Compound, System, Theory, Remark, Result
MoO2Br adsorbed on Mo/Si-terminated tetragonal MoSi2(110), -, detailed balance with unit sticking on RPBE//rev-vdW-DF2, the same calculation in rev-vdW-DF2 missed its lab check on binding energies, base-10 logarithm of the desorption rate constant in s⁻¹ at 200 °C -13.7; base-10 logarithm of the desorption rate constant in s⁻¹ at 300 °C -8.1; base-10 logarithm of the desorption rate constant in s⁻¹ at 400 °C -4.2
Al(CH₃)₂Cl adsorbed on Al-terminated D023-ZrAl₃(110), -, detailed balance with unit sticking on optB88-vdW//rev-vdW-DF2, "the same calculation in rev-vdW-DF2 missed its lab check on binding energies; some starts fell apart, so it may be short-lived", base-10 logarithm of the desorption rate constant in s⁻¹ at 200 °C 3.4; base-10 logarithm of the desorption rate constant in s⁻¹ at 300 °C 5.8; base-10 logarithm of the desorption rate constant in s⁻¹ at 400 °C 7.6
AlH2(hfac) adsorbed on Al/Cu-terminated θ-CuAl2(101), hfac: hexafluoroacetylacetonate, detailed balance with unit sticking on r²SCAN+rVV10//rev-vdW-DF2, the same calculation in rev-vdW-DF2 missed its lab check on binding energies, base-10 logarithm of the desorption rate constant in s⁻¹ at 200 °C -5.8; base-10 logarithm of the desorption rate constant in s⁻¹ at 300 °C -1.5; base-10 logarithm of the desorption rate constant in s⁻¹ at 400 °C 1.6
SiH₂F₂ adsorbate on the Si/Ti-terminated Ti₅Si₃(0001) facet, -, detailed balance with unit sticking on rev-vdW-DF2, this method missed its lab check on binding energies; the program warned about an electronic state, base-10 logarithm of the desorption rate constant in s⁻¹ at 200 °C -7.1; base-10 logarithm of the desorption rate constant in s⁻¹ at 300 °C -2.9; base-10 logarithm of the desorption rate constant in s⁻¹ at 400 °C 0.1
AlH₂Cl adsorbed on Al/Cu-terminated η2-CuAl(001) (axes b < c < a), -, detailed balance with unit sticking on r²SCAN+rVV10//rev-vdW-DF2, the same calculation in rev-vdW-DF2 missed its lab check on binding energies, base-10 logarithm of the desorption rate constant in s⁻¹ at 200 °C -7.3; base-10 logarithm of the desorption rate constant in s⁻¹ at 300 °C -3.1; base-10 logarithm of the desorption rate constant in s⁻¹ at 400 °C -0.2
SiCl₂F₂ surface species on NiSi(010) with Ni and Si in the outermost layer (axis lengths b < a < c), -, detailed balance with unit sticking on optB88-vdW//rev-vdW-DF2, the same calculation in rev-vdW-DF2 missed its lab check on binding energies, base-10 logarithm of the desorption rate constant in s⁻¹ at 200 °C 12.2; base-10 logarithm of the desorption rate constant in s⁻¹ at 300 °C 12.8; base-10 logarithm of the desorption rate constant in s⁻¹ at 400 °C 13.2
CO₂ adsorbate on the Al/Ru-terminated RuAl(110) facet, -, detailed balance with unit sticking on optB88-vdW//rev-vdW-DF2, the same calculation in rev-vdW-DF2 missed its lab check on binding energies, base-10 logarithm of the desorption rate constant in s⁻¹ at 200 °C 9.0; base-10 logarithm of the desorption rate constant in s⁻¹ at 300 °C 10.1; base-10 logarithm of the desorption rate constant in s⁻¹ at 400 °C 10.9
CpH on Al-terminated Ni₂Al₃(101̄1), -, detailed balance with unit sticking on r²SCAN+rVV10//rev-vdW-DF2, the same calculation in rev-vdW-DF2 missed its lab check on binding energies, base-10 logarithm of the desorption rate constant in s⁻¹ at 200 °C -4.2; base-10 logarithm of the desorption rate constant in s⁻¹ at 300 °C -0.3; base-10 logarithm of the desorption rate constant in s⁻¹ at 400 °C 2.4
Al(Me-amd)(CH₃)₂ adsorption on the Al/Ir-terminated (110) surface of IrAl, "Me-amd: N,N'-dimethylacetamidinate", detailed balance with unit sticking on r²SCAN+rVV10//rev-vdW-DF2, the same calculation in rev-vdW-DF2 missed its lab check on binding energies, base-10 logarithm of the desorption rate constant in s⁻¹ at 200 °C -1.8; base-10 logarithm of the desorption rate constant in s⁻¹ at 300 °C 2.1
BH2OC(CH3)(CHC(CH3)(O)) adsorbed on Rh(100), -, detailed balance with unit sticking on rev-vdW-DF2, "this method missed its lab check on binding energies; a lower, chelated state may have been missed; some starts fell apart, so it may be short-lived", base-10 logarithm of the desorption rate constant in s⁻¹ at 200 °C -5.1; base-10 logarithm of the desorption rate constant in s⁻¹ at 300 °C -1.0; base-10 logarithm of the desorption rate constant in s⁻¹ at 400 °C 1.9
Al(iPr-amd)(CH₃)₂ adsorbed at the Al-terminated NiAl(100) surface, "iPr-amd: N,N'-diisopropylacetamidinate", detailed balance with unit sticking on r²SCAN+rVV10//rev-vdW-DF2, "the same calculation in rev-vdW-DF2 missed its lab check on binding energies; some starts fell apart, so it may be short-lived", base-10 logarithm of the desorption rate constant in s⁻¹ at 200 °C -4.7; base-10 logarithm of the desorption rate constant in s⁻¹ at 300 °C -0.1; base-10 logarithm of the desorption rate constant in s⁻¹ at 400 °C 3.2